We ran PBEsol on HSE06 geometries on a nearest-neighbor C_{N}–C_{Si} pair in β-Si₃N₄ (charge +2, spin 1/2, on the N site with 3 Si at a mean 1.73 Å, about Cs symmetry, nucleus: N with 3 Si at 1.73 to 1.76 Å, 3.04 Å from the atom with the most spin, mean of 2 alike) and found that its ¹⁴N isotropic hyperfine coupling constant is 2.69 MHz, its nitrogen-14 anisotropic hyperfine parameter (A∥ − a)/2 is 1.30 MHz, its e²Qq/h (¹⁴N) is -1.80 MHz and its net unpaired spin inside the atomic Voronoi polyhedron is 0.025 electrons.

When a nearest-neighbor B_{Ga}–B_{Ga} pair in wurtzite GaN (P6₃mc, hexagonal) (charge +1, spin 1/2, about C1 symmetry, nucleus: N with 1 B at 1.64 Å and 3 Ga at 1.99 to 2.01 Å, 2.49 Å from the atom with the most spin) is calculated with DD-PBE0 on HSE06 geometries, the ¹⁴N isotropic hyperfine coupling constant is 16.3 MHz, the nitrogen-14 anisotropic hyperfine parameter (A∥ − a)/2 is 4.41 MHz, the e²Qq/h (¹⁴N) is 0.91 MHz and the net unpaired spin inside the atomic Voronoi polyhedron is 0.083 electrons.

When C on N's site next to interstitial H in wurtzite AlN (P63mc) (charge +1, spin 1/2, about Cs symmetry, nucleus: N with 4 Al at 1.84 to 1.92 Å, 3.18 Å from the atom with the most spin) is calculated with r2SCAN on HSE06 geometries (remark: in a test radical the isotropic part was over 25% off the all-electron value), the ¹⁴N isotropic hyperfine coupling constant is 3.96 MHz and the nitrogen-14 anisotropic hyperfine parameter (A∥ − a)/2 is 2.87 MHz.

We ran DD-PBE0 on HSE06 geometries on a nearest-neighbor Al_{Si}–V_{N} pair in Si₂N₂O (Cmc2₁, orthorhombic) (charge +1, spin 1/2, about C1 symmetry, nucleus: N with 3 Si at 1.69 to 1.75 Å, 3.23 Å from the atom with the most spin) (remark: this charge is never the stable one; not fully relaxed) and found that its ¹⁴N isotropic hyperfine coupling constant is 11.5 MHz, its nitrogen-14 anisotropic hyperfine parameter (A∥ − a)/2 is 4.71 MHz, its e²Qq/h (¹⁴N) is -1.83 MHz and its net unpaired spin inside the atomic Voronoi polyhedron is 0.085 electrons.

When V_{N} in BN (F4̄3m, cubic) (charge 0, spin 1/2, about D2d symmetry, nucleus: N with 4 B at 1.56 to 1.60 Å, 1.6 Å from the atom with the most spin, mean of 4 alike) is calculated with DD-PBE0 on HSE06 geometries, the ¹⁴N isotropic hyperfine coupling constant is -1.56 MHz, the nitrogen-14 anisotropic hyperfine parameter (A∥ − a)/2 is 0.30 MHz, the e²Qq/h (¹⁴N) is 0.50 MHz and the net unpaired spin inside the atomic Voronoi polyhedron is -0.001 electrons.

We ran DD-PBE0 on HSE06 geometries on a nearest-neighbor N_{C}–V_{Si} pair in 4H-SiC (4H polytype, charge -1, spin 1, on the hexagonal site of C and the quasi-cubic site of Si, about Cs symmetry, nucleus: N with 3 Si at 1.76 to 1.77 Å, part of the defect, 3.46 Å from the atom with the most spin) and found that its ¹⁴N isotropic hyperfine coupling constant is -0.78 MHz, its nitrogen-14 anisotropic hyperfine parameter (A∥ − a)/2 is -0.02 MHz, its e²Qq/h (¹⁴N) is -2.63 MHz and its net unpaired spin inside the atomic Voronoi polyhedron is 0.002 electrons.